First-principles data

Within r2SCAN+D3(BJ)-ATM, BaGaAl(112̄0) [P6̄m2] (17.7 Å thick) is found to have a vacuum work function of 3.15 eV.

RhAg₂Zn₅(100) [I4/mmm] (5.9 Å thick) was studied in PBEsol, where its vacuum work function equals 4.44 eV.

A (001) film of Y₃Ag₈ (approx. thickness: 11 Å, orientation: {210} (parent cubic basis), substitution: Li for outermost Ag) was studied in HSE12s, where its vacuum work function equals 3.13 eV.

Within r2SCAN, Ti₂Nb₂CN₃(110) [P4mm] (10.8 Å thick) is found to have a vacuum work function of 3.13 eV.

Within SOGGA, NbRhNi₂(001) [Pmmn] (9.2 Å thick) is found to have a vacuum work function of 4.57 eV.

Ta₄W₅(101̄0) [P3̄m1] (15.7 Å thick) was studied in r2SCAN+SOC, where its vacuum work function equals 4.15 eV.

Sr₂LaF₈(001) [Immm] (18.2 Å thick) was studied in r2SCAN+SOC, where its vacuum work function equals 6.64 eV.

VPd(100) [Pnma] (13.8 Å thick) was studied in HSE06, where its vacuum work function equals 4.20 eV.